Simulation summary

r2SCAN, with independent particles gives AuCuHf in P4/nmm an optical constant k of the film at 193 nm of 2.34 and a film n at 193 nm of 1.56. r2SCAN meta-GGA predicts that holmium aluminate in Pnma (remark: 4f moments left out) has a magnetization M of 0.00 μB/atom. r2SCAN meta-GGA gives InMg2N in P-3m1 a volume of 16.2 A^3/atom. r2SCAN meta-GGA gives Cr2MgSe4 (1 0 0) in Fd-3m a surface energy σ of 0.65 J/m^2.